Compound & Space group & System & Functional & Remark & Result \\
\hline
FePt12In3 & P4/mmm & neutral In-on-Pt antisite (site 5 of 5), 32-atom cell & N12 & - & density of states within about 0.4 eV of the Fermi level 0.644 states/eV per atom; spin polarisation near the Fermi level -10.13 %; net spin moment of the cell 9.341 μB; largest spin moment on one atom 3.151 μB \\
B2 NiAl & Pm-3m & Ni-site In, 1 out of 16 & LDA & - & density of states within about 0.4 eV of the Fermi level 0.386 states/eV per atom \\
NaBi2 & Fd-3m & K substituting for Na, 12.5% K & r²SCAN & doubtful & density of states within about 0.4 eV of the Fermi level 0.263 states/eV per atom \\
Cu₃SbS₄ & Pmn2₁ & Sb-site Ta, 1 out of 4 & optB88-vdW & - & density of states within about 0.4 eV of the Fermi level 0.244 states/eV per atom \\
NbMoW₂ & Imm2 & - & r²SCAN & - & density of states within about 0.4 eV of the Fermi level 0.420 states/eV per atom; energy of mixing from NbMo3 and NbW3 in the Immm structure 12.32 meV/atom \\
Co5Ni3 & I-4m2 & Al substituting for Co (next to 6 Co and 6 Ni), 1 in 20 & r²SCAN & - & density of states within about 0.4 eV of the Fermi level 0.849 states/eV per atom; spin polarisation near the Fermi level -66.86 %; net spin moment of the cell 41.96 μB; largest spin moment on one atom 1.985 μB \\
Sn₂Ge₃C & Cm & neutral Ge vacancy (next to 1 C), supercell size: 30 atoms & r2SCAN+rVV10 & doubtful: the average over energy may be far from the value at the Fermi level itself, and can even change the other way & density of states within about 0.4 eV of the Fermi level 0.201 states/eV per atom \\
NbN & P-62m & neutral N self-interstitial, supercell size: 36 atoms & PBEsol & - & density of states within about 0.4 eV of the Fermi level 0.111 states/eV per atom \\
ZnSn2 & I4/mcm & Ga substituting for Zn, 1 in 8 & r²SCAN & - & density of states within about 0.4 eV of the Fermi level 0.407 states/eV per atom \\
Mg7Au & Fm-3m & Pb substituting for Mg (next to 12 Mg), 1 in 56 & HISS & doubtful & density of states within about 0.4 eV of the Fermi level 0.403 states/eV per atom \\
Y₃Zr₃TaN₈ & R-3m & - & OFR2 & - & density of states within about 0.4 eV of the Fermi level 0.163 states/eV per atom \\
LaPtAs & P6₃/mmc & As-site P, 1 out of 12 & r²SCAN & - & density of states within about 0.4 eV of the Fermi level 0.310 states/eV per atom \\